First-principles data

AlBNAs [P-6m2, #187], on the lattice of AlBNP | PBE+D3(BJ) | calculated smallest direct gap: 0.755 eV
Ca$_{2}$BaSb$_{2}$ [Cmc2$_{1}$, #36] | SCAN | calculated smallest direct gap: 0.718 eV